First-principles data

When an O atom (bonded to 2 Ga and 1 Zn; 3.86 Å from the defect) at an O vacancy (charge +2; the missing O was bonded to 1 In, 1 Ga and 1 Zn; nearest metals In at 2.6 Å, Zn at 2.9 Å and Zn at 3.4 Å) in a-InGaZnO4 at a low density of 5.24 g/cm³ is calculated with HSE06 on r2SCAN geometries (remark: such values missed their lab check; a learned potential made the glass; includes a lasting rearrangement of the glass), the ¹⁷O quadrupole coupling C_Q (eQV_zz/h) is 5.44 MHz.